DFT (r2SCAN) run on CrCoAlB₂ (Amm2) finished: magnetization M = 0.00 Bohr magnetons per atom
r²SCAN+U run on Ho₂NiB₄O₁₀ (P2₁/c) finished: average QTAIM atomic volume of Ho = 12.4 Å^3, average QTAIM atomic volume of Ni = 8.7 Å^3, average QTAIM atomic volume of B = 1.2 Å^3, average QTAIM atomic volume of O = 11.3 Å^3
r²SCAN+U run on Rb3K3CoF8 (R-3m) finished: magnetization M = 0.20 Bohr magnetons per atom
r²SCAN+rVV10 run on Pb6Bi2Po2S7 (R-3m) finished: enthalpy of formation = -0.55 eV/atom
r²SCAN+rVV10 run on C₁₄H₁₂O₂ (P1̄) finished: Bader partial charge averaged over C sites = 0.12 e, Bader partial charge averaged over H sites = 0.06 e, Bader partial charge averaged over O sites = -1.21 e
DFT (r2SCAN) run on Pd₃Ag₅Au₂ (P1̄) finished: average QTAIM atomic volume of Pd = 16.4 Å^3, average QTAIM atomic volume of Ag = 15.8 Å^3, average QTAIM atomic volume of Au = 18.5 Å^3
DFT (r2SCAN) run on La8RuIrPt2 (P2/m) finished: calculated E_g^SOC = 0.00 eV
DFT (r2SCAN) run on Sr₅Zn₃ (P4/mmm) finished: interband contribution to ε_2 at 0.5 eV = 56, interband contribution to ε_2 at 0.75 eV = 32, interband contribution to ε_2 at 1 eV = 20, interband contribution to ε_2 at 1.25 eV = 15, interband contribution to ε_2 at 1.5 eV = 15, interband contribution to ε_2 at 2 eV = 7.0